DFT results

crystal  system  functional  remark  ¹⁷O NMR quadrupolar coupling parameter C_Q [MHz]
amorphous gallium zinc oxide with an atomic Ga:Zn ratio of 1:1  O atom (bonded to 1 Ga and 3 Zn at 1.84 to 2.32 Å), quenched sample no. 4, free of defects  HSE06 on r2SCAN geometries  such values missed their lab check; a learned potential made the glass  3.86